[PBEsol ΔSCF on HSE06 geometries] Si(001) with an overlayer of Si2N2O, Si atom (bonded to 3 N at 1.64 to 1.85 Å and 1 O at 1.66 Å; 0.0 Å from the defect's centre; 3.6 Å into the amorphous Si2N2O from the interface) at a Si dangling bond (backed by two N and one O) (charge +1; 3.6 Å into the amorphous Si2N2O from the interface) in a stack (remark: atoms' shifts narrowly missed their lab check; one small model of the interface; the frozen core made Si's shifts 12% too large in test molecules; includes this model's interface dipole): core-level Si 2p binding-energy shift (relative to the mean line inside the Si without the defect) = 3.64 eV, initial-state part of the Si 2p shift (relative to the mean line inside the Si without the defect) = 2.16 eV, final-state (screening) part of the Si 2p shift (relative to the mean line inside the Si without the defect) = 1.48 eV
[RPBE] Al at the coincidence interface of Ru(0001) with O-terminated α-quartz SiO2(0001), one solute atom per 0.82 nm², matched at 13:4 surface cells, rotated by 13.9°, SiO2 strained by -0.9% and -0.9% (remark: the same calculation in r2SCAN missed its lab check; an idealized interface, with no sites tried inside the SiO2; may depend strongly on the coverage; the fracture surfaces are metastable; the bare oxygen-rich face may have a lower form): Rice-Wang change in the work of separation per solute atom (negative if embrittling) (solute on the Ru fracture surface) = 1.46 eV